{"formula": "MgAl2Se4", "sg": "P-42m, No. 111", "case": "Ga_Al, 1/8 substitution", "xc": "HSE06", "cell length a [Å]": 5.463, "c-axis length [Å]": 5.954, "avg. dopant–NN distance (4 neighbors) [Å]": 2.434, "relative change in volume per atom [%]": 0.104}
{"formula": "La2Cu4ZnSi3", "sg": "C222, No. 21", "case": "As_Si (4-fold site), 1/9 substitution", "xc": "HSE06", "electronic density of states near the Fermi level (within about 0.4 eV) [states/eV per atom]": 0.327}
{"formula": "CaCo2SiP", "sg": "I4mm", "xc": "r2SCAN+rVV10", "electronic density of states near the Fermi level (within about 0.4 eV) [states/eV per atom]": 0.548}
{"formula": "stannite Cu2HgGeS4", "sg": "I-42m", "case": "Ca substituting for Hg, 1 in 4", "xc": "r2SCAN-L", "remark": "doubtful: it includes the strain energy of another functional's geometry", "ΔE_sub [eV]": -3.73}
{"formula": "Sn3O4", "sg": "P21/c", "case": "sheet, 1 layer", "xc": "rev-vdW-DF2", "reciprocal of the direction-averaged inverse hole effective mass [mₑ]": 1.020}
{"formula": "VNiGa(110)", "sg": "I4mm, No. 107", "case": "film thickness 3.8 Å", "xc": "r²SCAN", "electronic density of states near the Fermi level (within about 0.2 eV) [states/eV per atom]": 0.984}
{"formula": "PtSiS(100)", "sg": "Pca21, No. 29", "case": "film thickness 11.5 Å", "xc": "PET-OMAD-S (machine-learned potential)", "specific surface energy [J m⁻²]": 1.35}
{"formula": "CuIn4AlSe8", "sg": "P-42m", "case": "Sb substituting for Se (next to 1 Cu and 2 In), 1 in 16", "xc": "r²SCAN", "ΔE_sub [eV]": 1.61}
{"formula": "CaPdNi3B", "sg": "P6/mmm", "case": "neutral Ca-on-Ni antisite, 36-atom cell", "xc": "HSE06", "electronic density of states near the Fermi level (within about 0.4 eV) [states/eV per atom]": 0.268}
{"formula": "Pb6S4SeTe", "sg": "Cm", "case": "neutral S vacancy (site 2 of 4), 36-atom cell", "xc": "vdW-DF", "calculated widest band gap in the vicinity of the Fermi level [eV]": 0.670, "calculated E_LUMO − E_HOMO [eV]": 0.670}
{"formula": "calcium metagermanate perovskite", "sg": "Pnma, No. 62", "case": "Er_Ca, 1/8 substitution", "xc": "PBEsol", "remark": "doubtful", "net spin magnetization integrated over the cell [μB]": 2.741, "maximum local spin moment [μB]": 2.627}
{"formula": "ordered CdS0.5Se0.5", "sg": "R3m, No. 160", "case": "O_i[0], periodic cell with 48 atoms", "xc": "r2SCAN+D3(BJ)-ATM", "calculated widest band gap in the vicinity of the Fermi level [eV]": 1.006, "calculated E_LUMO − E_HOMO [eV]": 1.006}